r2SCAN gives the (210) surface plane of Ba6In2O (space group #225) (terminated by a half layer of Ba2In2 over Ba) a work function of 2.34 eV.